First-principles data

Crystal, Case, Functional, ²⁷Al quadrupolar coupling constant [MHz], Integrated spin magnetization in the atom's Voronoi volume [electrons]
wurtzite AlN, "Ca at the Al position, charge 0, spin 1/2, about Cs symmetry, nucleus: Al with 4 N at 1.86 to 1.94 Å, 1.94 Å from the atom with the most spin", DD-PBE0 on HSE06 geometries, 9.20, -0.001